We ran r2SCAN ΔSCF on a Hf atom (bonded to 3 O at 1.99 to 2.12 Å and 2 Ti at 2.87 to 3.12 Å; 2.5 Å into the monoclinic HfO2(001) from the electrode's outer plane) in a stack of monoclinic HfO2(001) between TiN(111) electrodes (remark: atoms' shifts narrowly missed their lab check; one small model of the interface; the oxide's binding energies are probably too high) and found that its ΔE$_B$(Hf 4f) relative to HfF$_4$ vapor (solid referred to the Fermi level, vapor to the vacuum level) is -9.52 eV.